Calculated properties

AmP [Fm-3m], (001) face, film thickness 11.3 Å by PBEsol+SOC => density of states N(E) averaged over approximately E_F ± 0.2 eV 1.916 states/eV per atom, largest on-site spin moment 5.764 μ_B, maximum absolute site-resolved orbital moment m_orb 1.196 μ_B
VMnFeAl [F-43m], (110) surface, 8.0 Å film by vdW-DF2 (remark: doubtful) => density of states N(E) averaged over approximately E_F ± 0.2 eV 0.949 states/eV per atom, spin polarisation near the Fermi level -30.91 %, largest on-site spin moment 3.005 μ_B
NbPd2 [Immm], (010) face, film thickness 7.8 Å by PBEsol => density of states N(E) averaged over approximately E_F ± 0.2 eV 0.871 states/eV per atom
RuNi3Al4 [P4/mmm], (110) surface, 10.4 Å film by HISS => density of states N(E) averaged over approximately E_F ± 0.2 eV 0.235 states/eV per atom
Ir8Pt [I4/mmm] by HSE12s => density of states N(E) averaged over approximately E_F ± 0.2 eV 0.792 states/eV per atom
TaNiGa, (110)-oriented slab, approximately 12 Å thick by HISS+SOC => density of states N(E) averaged over approximately E_F ± 0.2 eV 0.396 states/eV per atom
V2FeGa [Ama2], (110) surface, 9.3 Å film by PBEsol => density of states N(E) averaged over approximately E_F ± 0.2 eV 1.014 states/eV per atom
Ge2Te3 [R-3m], (11-20) face, film thickness 10.1 Å by LDA => density of states N(E) averaged over approximately E_F ± 0.2 eV 0.447 states/eV per atom
CaScSe2 [P4/nmm], (100) face, film thickness 9.9 Å by PBEsol (remark: doubtful) => density of states N(E) averaged over approximately E_F ± 0.2 eV 0.585 states/eV per atom
NbSiC2 [Pmn21] by PBEsol => density of states N(E) averaged over approximately E_F ± 0.2 eV 0.468 states/eV per atom, Hill-averaged shear modulus G_H 59.45 GPa, Young's modulus (Voigt–Reuss–Hill average) 162.3 GPa, Poisson's ratio (Voigt–Reuss–Hill average) 0.365, polycrystalline longitudinal sound velocity 7.477 km/s, transverse sound velocity v_t of the polycrystalline aggregate 3.446 km/s
TiNbMo5 [Fmm2], (100) face, film thickness 7.9 Å by r2SCAN => density of states N(E) averaged over approximately E_F ± 0.2 eV 1.026 states/eV per atom
Ge3Se4 [C2/m] by OFR2 => density of states N(E) averaged over approximately E_F ± 0.2 eV 0.344 states/eV per atom